the reaction NH2NH* → NH2* + NH* on Mo(110) / rev-vdW-DF2 / N-N distance in the transition state (breaking bond): 1.90 Å / magnitude of the transition state's imaginary frequency (rigid slab): 514 cm-1 / net Bader charge on the adsorbate in the transition state: -0.80 e / zero-point correction to the forward barrier: -0.12 eV
beta-silicon nitride, phosphorus atom occupying a silicon lattice site (P$_{\mathrm{Si}}$), total magnetic moment 0 μB for q = -1 and 1 μB for q = -2 / r2SCAN (remark: it has rearranged away from the named sites; one charge is never the lowest (negative U); this method missed its lab check) / transition level above valence band (-1/-2): 4.53 eV / transition level below conduction band (-1/-2): 0.46 eV
vanadium trialuminide in No. 139, Al-rich by 0.2 at.%, D0_22 phase / RPBE + transition-state theory with r²SCAN vibrations (remark: the same calculation in r2SCAN missed its lab check on diffusion in compounds; a lower path may exist) / Arrhenius activation energy at 300 °C of the net-transport (not tracer) diffusivity of Al (along c): 3.10 eV / log10 of the net-transport (not tracer) diffusivity of Al in cm²/s at 100 °C (along c): -41.5 / log10 of the net-transport (not tracer) diffusivity of Al in cm²/s at 300 °C (along c): -26.9 / log10 of the net-transport (not tracer) diffusivity of Al in cm²/s at 400 °C (along c): -22.8
grain-boundary Zn in fcc Cu (Σ17 symmetric tilt, (410) plane, [001] axis), one solute per 0.79 nm² of boundary area / r2SCAN (remark: only its sign was checked against measurements) / Rice-Wang change in the work of separation per solute atom (negative if embrittling) (solute at its most stable site on either fracture surface): -0.14 eV / change in the work of separation per area (solute at its most stable site on either fracture surface): -0.03 J/m²
native oxide of molybdenum, modeled as amorphous MoO$_{3}$ with 4.1 OH per nm², reaction C6H6N* + H* → aniline at a full inhibitor layer of aniline (bound by aniline + OH* → C6H6N* + H2O; 2.7 per nm²), 1.46 nm² periodic slab model / r²SCAN+rVV10 (remark: this method missed its lab check on layers' densities and losses; a structure isn't fully relaxed; one patch of a glass that a learned potential made) / reaction energy (to the separated products): 0.67 eV
cyclo[C(CH2)CHCHCHCH] adsorbed on Rh(111) / optB88-vdW//rev-vdW-DF2 (remark: the same calculation in rev-vdW-DF2 missed its lab check) / adsorption energy (negative if bound): -3.53 eV / formation energy (against CH4(g) and H2(g)): 4.24 eV
clean (0001) surface of ruthenium, HfCl4 adsorbed on a full inhibitor layer of pyridine (bound by pyridine → pyridine*; 2.5 per nm²), 1.57 nm² periodic slab model / r²SCAN+rVV10 (remark: the inhibitors move aside, over an unknown barrier) / shortest distance from the molecule's Cl to the surface's Ru: 2.43 Å / shortest distance from the molecule's Hf to the surface's Ru: 2.86 Å / shortest distance from the molecule's Hf to an inhibitor's N: 2.20 Å / height of the precursor's Hf above the undisturbed layer's top heavy atom: 0.5 Å / net Bader charge of the adsorbed molecule: -0.27 e
Rh(Me-amd)(CO)2 adsorbed on Al/Rh-terminated RhAl(110), Me-amd: N,N'-dimethylacetamidinate / r²SCAN+rVV10//rev-vdW-DF2 (remark: the same calculation in rev-vdW-DF2 missed its lab check) / adsorption energy (negative if bound): -3.42 eV / formation energy (against Rh(s), CH4(g), NH3(g), H2O(g) and H2(g)): 6.96 eV
TaReSi in Ima2, r2SCAN structure, axes c < a < b / HSE06 / mean Fermi velocity: 4.48 ×10⁵ m/s
the (32-51) twin boundary in WC-type WC / r2SCAN (remark: not checked against measurements; a lower structure may exist; may not be converged) / work of separation: 4.31 J/m²
amorphous indium gallium zinc oxide with an atomic ratio of In:Ga:Zn = 2:1:1, O atom (neighbours Zn at 1.92 Å (which has 4 O), Zn at 2.08 Å (4 O), In at 2.14 Å (5 O), In at 2.15 Å (5 O); 3.33 Å from the defect) at an O vacancy (charge +2; the missing O was bonded to 3 In and 1 Zn; nearest metals Zn at 2.1 Å, In at 2.2 Å, In at 2.8 Å, In at 2.9 Å and Ga at 3.1 Å) / r2SCAN (remark: such values missed their lab check; a learned potential made the glass; includes a lasting rearrangement of the glass) / quadrupole coupling C_Q of ¹⁷O: 2.19 MHz / field-gradient asymmetry η: 0.64
RP-phase Sr$_{2}$TiO$_{4}$ co-doped with 1 La and 1 Na at the Sr site per 4 f.u., lowest arrangement found, stress-free, space group Cm, the ideal Ruddlesden-Popper cell's axes a ≤ b / PBEsol (remark: not checked against measurements; includes local shifts around the defects) / mean polar displacement of Ti along a: 0.000 Å / mean polar displacement of Ti along b: 0.020 Å / mean polar displacement of Ti along c: 0.051 Å
Ta3Si in P42/n / RPBE//rev-vdW-DF2 (remark: not checked against measurements) / harmonic free energy of formation at 200 °C: -0.420 eV/atom / harmonic free energy of formation at 300 °C: -0.416 eV/atom / harmonic free energy of formation at 400 °C: -0.412 eV/atom
isolated neutral P–S atom pair, in the lowest electronic state located / scalar-relativistic r²SCAN / energy of the next electron configuration found above the lowest (0.9 Å apart): 0.94 eV
InN(10$\bar{1}$0) clean surface, neutral Ga atom on In's site, 1.61 nm² simulation cell / rev-vdW-DF2//r²SCAN+rVV10 (remark: r2SCAN+rVV10 missed its lab check) / segregation energy from the sixth atomic layer to the top atomic layer (negative if favourable): -0.20 eV / segregation energy from the sixth atomic layer to the second atomic layer (negative if favourable): -0.20 eV / segregation energy from the sixth atomic layer to the third atomic layer (negative if favourable): 0.01 eV / segregation energy from the sixth atomic layer to the fourth atomic layer (negative if favourable): -0.02 eV
gaseous Co(CO)2(NO)(N2) / PBE0-D3(BJ) / dipole moment: 1.28 D / HOMO energy: -6.69 eV / computed HOMO-LUMO gap: 4.86 eV / zero-point energy: 83.5 kJ/mol / standard entropy at 298 K: 418 J/(mol K) / harmonic wavenumber of the strongest infrared band: 1900 cm-1